Calculated properties

compound  space group  system  theory  result
Ir₄NiCuGa₂  P4/mmm  substitutional platinum impurity at the nickel site (PtNi), 1 out of 4  PBEsol  electronic DOS in a window of about ±0.4 eV centered on the Fermi energy 0.860 states/eV per atom; DOS spin polarization near EF -5.93 %; total magnetization of the cell 4.311 Bohr magnetons; max. atomic spin moment ms 0.716 Bohr magnetons
Ga3Al3N5P  Cm  neutral Al-on-Ga antisite (site 1 of 3), 36-atom cell  HSE06  theoretical width of the largest electronic gap close to EF 0.915 eV; theoretical E_LUMO − E_HOMO 0.915 eV